Computed values

[r2SCAN+D3(BJ)] α-Bi2SeO5 (Aem2), -3% biaxial strain in the (100) plane: electron effective mass = 0.69 m₀